crystal  space group  expt.  functional  remark  result
Ti2Ru5GaB2 (titanium ruthenium gallium boride)  P4/mbm  -  r²SCAN  -  mean Bader basin volume (Ti) 9.4 Å³; mean Bader basin volume (Ru) 16.0 Å³; mean Bader basin volume (Ga) 11.3 Å³; mean Bader basin volume (B) 7.2 Å³
Zr6SnO2F22  P63mc  -  r²SCAN  -  elastic constant (C11) 194 GPa; elastic constant (C12) 120 GPa; elastic constant (C13) 42.6 GPa; elastic constant (C33) 266 GPa; elastic constant (C44) 42.8 GPa
AgGe2BO6  C2/c  -  r²SCAN  -  hole mass (at 3° from c) 10 m_e; hole mass (along b) 17 m_e; hole mass (at 3° from the normal to the bc plane) 46 m_e
La8SnSb3Te4  R-3m  -  r2SCAN+rVV10  -  interband ε2 (3 eV) 8.4; interband ε2 (5 eV) 8.8
CuC3NH4I  P-1  -  r2SCAN+rVV10  -  field gradient Vzz (N) -6.75 ×10²¹ V/m²; field gradient's asymmetry (N) 0.32; quadrupole coupling size (N) 3.34 MHz; highest NQR line (N) 2.77 MHz; field gradient Vzz (Cu) -4.98 ×10²¹ V/m²; field gradient's asymmetry (Cu) 0.40
Zr-Co-Cu compound Zr2Co3Cu4  Fmmm  -  r²SCAN  -  plasma frequency 3.36 eV; rms Fermi velocity 3.18 ×10⁵ m/s; resistivity times mean free path 15.2 ×10⁻¹⁶ Ω m²; lowest plasma frequency 3.14 eV; highest plasma frequency 3.55 eV; resistivity times mean free path along best axis 14.1 ×10⁻¹⁶ Ω m²
Gd2Ni12As7 (gadolinium nickel arsenide)  P-6  -  r²SCAN  -  states at the Fermi level per eV per atom of its element (Gd 5d) 0.46; states at the Fermi level per eV per atom of its element (Gd 4f) 0.029; states at the Fermi level per eV per atom of its element (Ni 3d) 0.59; states at the Fermi level per eV per atom of its element (As 4s) 0.023; states at the Fermi level per eV per atom of its element (As 4p) 0.29
Y5Pt2In  I4/mcm  -  r²SCAN  -  electrons outside the atoms per formula unit 0.08
double perovskite La2CuIrO6  P21/c  -  HSE  -  calculated band gap 0.91 eV
PdPtAgZn  P4mm  -  r²SCAN  -  states at Fermi level with spin-orbit coupling 0.28 per eV per atom
ScMg2Cu  I4/mmm  -  r²SCAN  metallic, and in good metals electrons carry most of the heat  electronic thermal conductivity by Wiedemann Franz at 300 K 36 W/(m K); bulk over shear modulus 1.82; longitudinal sound speed 5.47 km/s; transverse sound speed 3.08 km/s; mean sound speed 3.43 km/s; Debye temperature 379 K; minimum lattice thermal conductivity 0.89 W/(m K)
C13H11CuN3O2S  P-1  -  r2SCAN+rVV10  -  magnetic moment 0.03 μB/atom
brownmillerite Sr2Mn2O5  Ima2  -  r2SCAN+U  -  nearest neighbours (Mn–O) 1.87 Å; nearest neighbours (Sr–O) 2.46 Å
Rb3LaBi2S6 (rubidium lanthanum bismuth sulfide)  C2/m  -  r2SCAN+rVV10  -  elastic constant (C46) 12.3 GPa
hexagonal Dy(OH)3  P63/m  -  HSE  4f levels left out  calculated least direct gap 5.50 eV
α-AgSbS2  C2/c  band gap 1.7 eV (miargyrite)  HSE  -  calculated least direct gap 2.28 eV; calculated band gap with spin-orbit coupling 2.09 eV; calculated least direct gap with spin-orbit coupling 2.24 eV